First-principles data

formula; theory; remark; result
individual S atom on the (211) surface of Mo; r²SCAN+rVV10; "this method missed its lab check on barriers; the slab's magnetism may be an artefact"; "hopping diffusion barrier in the easiest direction 0.321 eV; hopping diffusion barrier in the second easiest direction 0.375 eV"
individual N atom on the (100) surface of Ir; GGA-PBEsol; the same calculation in r2SCAN+rVV10 missed its lab check on barriers; hopping diffusion barrier in the easiest direction 0.282 eV
a single N adatom on bare α-Al2O3(0001); HSE06//r²SCAN+rVV10; "the same calculation in r2SCAN+rVV10 missed its lab check on barriers; assumes that the spin changes freely along the path"; hopping diffusion barrier in the easiest direction 0.847 eV
single Co adatom on Ta-substituted Cu(100) (Ta in 1/4 of the top layer); GGA-PBEsol; "not checked against measurements; the adatom is metastable, as it's lower once it enters or rearranges the surface; it may sink or react before it hops; the adatom is partly embedded, or the surface buckles under it; the added element's arrangement is assumed"; "hopping diffusion barrier in the easiest direction 0.748 eV; barrier for exchange with a surface atom 0.788 eV"
isolated W(ads) on biaxially strained Pt(111) (ε = −3%, compressive); RPBE; not checked against measurements; "hopping diffusion barrier in the easiest direction 0.158 eV; barrier for exchange with a surface atom 0.663 eV"
individual P atom on the (100) surface of Pd; RPBE; "the same calculation in r2SCAN+rVV10 missed its lab check on barriers; the program warned about an electronic state; the slab's magnetism may be an artefact"; hopping diffusion barrier in the easiest direction 0.850 eV
isolated Cu_ad on pseudomorphic Cu_2ML/W(110); GGA-PBEsol; "not checked against measurements; it may sink or react before it hops; the adatom is partly embedded, or the surface buckles under it; the added element's arrangement is assumed"; hopping diffusion barrier in the easiest direction 0.356 eV
Mn/WC(0001) (W-terminated, clean), single adatom; rev-vdW-DF2; "the same calculation in r2SCAN+rVV10 missed its lab check on barriers; functionals disagree on its spin"; hopping diffusion barrier in the easiest direction 0.204 eV
a single Rh adatom on monolayer 1T-ZrS2; HSE06//r²SCAN+rVV10; the same calculation in r2SCAN+rVV10 missed its lab check on barriers; hopping diffusion barrier in the easiest direction 0.907 eV
individual Al atom on the (110) surface of Rh; RPBE; the same calculation in r2SCAN+rVV10 missed its lab check on barriers; "hopping diffusion barrier in the easiest direction 0.250 eV; hopping diffusion barrier in the second easiest direction 1.314 eV; barrier for exchange with a surface atom 0.569 eV"
single Cl atom adsorbed on bare Si(100) in the p(2×2) asymmetric-dimer reconstruction; GGA-PBEsol; the same calculation in r2SCAN+rVV10 missed its lab check on barriers; "hopping diffusion barrier in the easiest direction 1.169 eV; hopping diffusion barrier in the second easiest direction 1.236 eV"
single W adatom on Ru(1 ML, pseudomorphic)/Ta(110); GGA-PBEsol; "not checked against measurements; the adatom is metastable, as it's lower once it enters or rearranges the surface; it may sink or react before it hops; the adatom is partly embedded, or the surface buckles under it; the clean slab's structure differs between functionals; the added element's arrangement is assumed"; hopping diffusion barrier in the easiest direction 0.520 eV